DFT results

With GGA-PBEsol, we obtain for a N_i center in diamond (carbon) (charge state +1) (remark: from a small supercell, whose images affect the defect strongly; the force constants are rough) an on-site force constant of N (softest direction) of 10.3 eV/Å², an on-site force constant of N (intermediate direction) of 63.3 eV/Å² and an on-site force constant of N (stiffest direction) of 104 eV/Å².